First-principles data

compound & symmetry & theory & result \\
\hline
cubic CrRb$_2$I$_6$ & No. 225 & r²SCAN+U+rVV10 & N(E$_F$) with SOC 0.86 per eV per atom \\
monoclinic Zr$_3$Te$_4$ & No. 12 & r²SCAN+rVV10 & N(E$_F$) with SOC 0.51 per eV per atom \\
orthorhombic Bi$_2$Sc$_3$Sb & No. 71 & r²SCAN+rVV10 & N(E$_F$) with SOC 0.17 per eV per atom \\
rhombohedral Ir$_3$FeZr$_2$ & No. 166 & DFT-r2SCAN & N(E$_F$) with SOC 0.74 per eV per atom; spin-orbit-corrected cohesive energy E$_{coh}$ 6.57 eV atom⁻¹ \\
monoclinic Pu$_3$Cs$_2$Se$_6$ & No. 12 & r²SCAN+rVV10 & N(E$_F$) with SOC 0.96 per eV per atom \\
Sr3Pb3Cu3O8Cl & Pm & r²SCAN+rVV10 & N(E$_F$) with SOC 0.06 per eV per atom \\
Ba3Ta2O7 & Cmmm & r²SCAN+rVV10 & N(E$_F$) with SOC 0.38 per eV per atom \\
tetragonal SnZn$_2$Rh$_4$Zr & No. 123 & DFT-r2SCAN & N(E$_F$) with SOC 0.19 per eV per atom \\
tetragonal Sn$_4$In$_3$AgBa$_2$ & No. 115 & DFT-r2SCAN & N(E$_F$) with SOC 0.31 per eV per atom \\
Ba5AgAu & P21/m & DFT-r2SCAN & N(E$_F$) with SOC 0.88 per eV per atom \\
YbPuSi2O7 & C2 & DFT-r2SCAN & N(E$_F$) with SOC 0.92 per eV per atom \\
orthorhombic Rh$_5$CoHf$_6$ & No. 65 & DFT-r2SCAN & N(E$_F$) with SOC 0.73 per eV per atom; spin-orbit-corrected cohesive energy E$_{coh}$ 6.39 eV atom⁻¹ \\